formula; symmetry; functional; mean K–neighbor distance (18 nearest neighbors) [Å]
orthorhombic CsKCu₂Cd₂S₄; Cmm2; DFT-HSE06; 3.968